formula & system & functional & remark & result \\
\hline
amorphous gallium zinc oxide with an atomic Ga:Zn ratio of 5:1 & O atom (bonded to 2 Ga and 1 Zn; 2.87 Å from the defect) at an O vacancy holding one H (charge -1; as H on metal; the missing O was bonded to 3 Ga; nearest metals Ga at 1.6 Å, Ga at 1.7 Å, Ga at 2.2 Å, Ga at 3.2 Å and Ga at 3.3 Å) & LAK on r2SCAN geometries & such values missed their lab check; a learned potential made the glass; metals trap two of the electrons & quadrupole coupling C_Q of ¹⁷O 5.58 MHz \\
amorphous indium zinc oxide with an atomic In:Zn ratio of 1:3 & O atom (bonded to 1 In and 3 Zn; to 1 In and 4 Zn without the defect; 3.80 Å from the defect) at an O vacancy with one H 4.1 Å away (charge -1; as H on metal; the missing O was bonded to 1 In and 3 Zn; the metals nearest to the vacant site are In at 1.4 Å, Zn at 1.8 Å, Zn at 2.1 Å, Zn at 2.7 Å and Zn at 3.3 Å) & LAK on r2SCAN geometries & such values missed their lab check; a learned potential made the glass; it may ionize in a larger cell; metals trap two of the electrons, and in HSE06 such forms are almost never as stable as charge +1 & quadrupole coupling C_Q of ¹⁷O 2.27 MHz \\
amorphous In-Ga-Zn oxide (In:Ga:Zn = 2:3:1) & O atom (of a hydroxyl; neighbours Ga at 1.88 Å (which has 4 O), In at 2.22 Å (5 O); H at 0.978 Å; 0.98 Å from the defect) at interstitial H (charge +1; as a hydroxyl; nearest metals Ga at 2.3 Å, Zn at 2.5 Å, In at 2.6 Å, Ga at 3.0 Å and In at 3.2 Å) & r²SCAN & such values missed their lab check; a learned potential made the glass & quadrupole coupling C_Q of ¹⁷O 7.67 MHz; field-gradient asymmetry η 0.59 \\
amorphous In-Ga-Zn oxide (In:Ga:Zn = 1:4:1) & O atom (bonded to 1 In and 3 Ga; 2.77 Å from the defect) at an O vacancy holding two H (charge 0; as two H on metals; the missing O was bonded to 3 Ga and 1 Zn; nearest metals Ga at 1.7 Å, Ga at 2.0 Å, Ga at 2.4 Å, Zn at 2.7 Å and Ga at 3.5 Å) & HSE06 on r2SCAN geometries & such values missed their lab check; a learned potential made the glass & quadrupole coupling C_Q of ¹⁷O 3.51 MHz \\
amorphous gallium zinc oxide with an atomic Ga:Zn ratio of 1:2 & O atom (bonded to 1 Ga and 3 Zn; 3.19 Å from the defect) at an O vacancy holding one H (charge +1; as H on metal; the missing O was bonded to 4 Zn; nearest metals Zn at 1.7 Å, Zn at 2.0 Å, Zn at 2.2 Å, Zn at 2.7 Å and Zn at 3.2 Å) & HSE06 on r2SCAN geometries & such values missed their lab check; a learned potential made the glass & quadrupole coupling C_Q of ¹⁷O 3.30 MHz \\
non-crystalline In–Ga–Zn oxide with [In]:[Ga]:[Zn] = 1:1:2 & O atom (bonded to 1 Ga and 2 Zn at 1.82 to 1.91 Å), no defects, quench #8 & LAK on r2SCAN geometries & such values missed their lab check; a learned potential made the glass & quadrupole coupling C_Q of ¹⁷O 3.98 MHz \\
amorphous gallium zinc oxide with an atomic Ga:Zn ratio of 1:1 & O atom (bonded to 2 Ga and 1 Zn at 1.82 to 1.95 Å) (the lower in coupling of 2 such), no defects, quench #6 & r2SCAN with semicore states & such values missed their lab check; a learned potential made the glass & quadrupole coupling C_Q of ¹⁷O 5.64 MHz \\
non-crystalline In–Ga–Zn oxide with [In]:[Ga]:[Zn] = 3:2:1 & O atom (bonded to 1 In and 2 Ga; to 2 In and 2 Ga without the defect; 2.20 Å from the defect) at interstitial H (charge -1; as a hydroxyl; nearest metals Zn at 2.4 Å, Zn at 2.6 Å, Ga at 2.7 Å, In at 2.7 Å and In at 3.0 Å) & r²SCAN & such values missed their lab check; a learned potential made the glass; metals trap two of the electrons, and in HSE06 such forms are almost never as stable as charge +1; includes a lasting rearrangement of the glass & quadrupole coupling C_Q of ¹⁷O 4.35 MHz; field-gradient asymmetry η 0.84 \\
amorphous indium zinc oxide with an atomic In:Zn ratio of 2:1 & O atom (bonded to 2 In and 1 Zn; to 2 In and 2 Zn without the defect; 3.46 Å from the defect) at interstitial H (charge +1; as a hydroxyl; nearest metals Zn at 2.4 Å, In at 2.6 Å, In at 2.8 Å, In at 2.8 Å and In at 3.4 Å) & r²SCAN & such values missed their lab check; a learned potential made the glass; includes a lasting rearrangement of the glass & quadrupole coupling C_Q of ¹⁷O 4.86 MHz; field-gradient asymmetry η 0.23 \\
amorphous In2O3 & O atom (bonded to 4 In; 3.92 Å from the defect) at an O vacancy holding one H (charge +1; as H on metal; the missing O was bonded to 4 In; nearest metals In at 2.0 Å, In at 2.3 Å, In at 2.4 Å, In at 2.8 Å and In at 4.0 Å) & LAK on r2SCAN geometries & such values missed their lab check; a learned potential made the glass & quadrupole coupling C_Q of ¹⁷O -3.95 MHz \\
amorphous In-Ga-Zn oxide (In:Ga:Zn = 2:1:3) & O atom (bonded to 1 In and 3 Zn; 2.91 Å from the defect) at an O vacancy (charge +2; the missing O was bonded to 3 In and 1 Zn; nearest metals In at 2.2 Å, Zn at 2.4 Å, In at 2.4 Å, In at 2.5 Å and Zn at 2.8 Å) & HSE06 on r2SCAN geometries & such values missed their lab check; a learned potential made the glass; the sign means little, as η is near 1 & quadrupole coupling C_Q of ¹⁷O 2.75 MHz \\
amorphous indium zinc oxide with an atomic In:Zn ratio of 1:5 & O atom (bonded to 4 Zn; 3.44 Å from the defect) at interstitial H (charge -1; as a hydroxyl; nearest metals Zn at 2.4 Å, Zn at 2.5 Å, Zn at 2.7 Å, Zn at 2.8 Å and Zn at 2.8 Å) & LAK on r2SCAN geometries & such values missed their lab check; a learned potential made the glass; it may ionize in a larger cell; metals trap two of the electrons, and in HSE06 such forms are almost never as stable as charge +1 & quadrupole coupling C_Q of ¹⁷O -1.37 MHz \\
amorphous InGaZnO4 & O atom (bonded to 2 In and 2 Zn; 2.94 Å from the defect) at an O vacancy with one H 2.4 Å away (charge -1; as H on metal; the missing O was bonded to 3 In and 1 Ga; the metals nearest to the vacant site are Ga at 1.4 Å, In at 1.9 Å, In at 2.1 Å, In at 2.5 Å and Ga at 3.4 Å) & LAK on r2SCAN geometries & such values missed their lab check; a learned potential made the glass; it may ionize in a larger cell; metals trap two of the electrons, and in HSE06 such forms are almost never as stable as charge +1 & quadrupole coupling C_Q of ¹⁷O 3.48 MHz \\
amorphous In-Ga-Zn oxide (In:Ga:Zn = 1:2:1) & O atom (bonded to 1 Ga and 2 Zn; 3.16 Å from the defect) at an O vacancy (charge +2; the missing O was bonded to 1 In and 2 Ga; nearest metals Ga at 2.0 Å, In at 2.4 Å, Ga at 3.0 Å, Ga at 3.1 Å and Ga at 3.2 Å) & LAK on r2SCAN geometries & such values missed their lab check; a learned potential made the glass & quadrupole coupling C_Q of ¹⁷O 3.87 MHz \\
amorphous In-Ga-Zn oxide (In:Ga:Zn = 5:1:6) & O atom (bonded to 2 In and 1 Zn; 3.83 Å from the defect) at interstitial H (charge +1; as a hydroxyl; nearest metals In at 2.5 Å, In at 2.6 Å, In at 2.7 Å, Ga at 2.7 Å and Zn at 3.0 Å) & HSE06 on r2SCAN geometries & such values missed their lab check; a learned potential made the glass & quadrupole coupling C_Q of ¹⁷O 3.61 MHz \\
amorphous indium gallium oxide with an atomic In:Ga ratio of 1:1 & O atom (bonded to 2 In and 2 Ga at 1.86 to 2.44 Å), no defects, quench #7 & LAK on r2SCAN geometries & such values missed their lab check; a learned potential made the glass & quadrupole coupling C_Q of ¹⁷O -2.72 MHz \\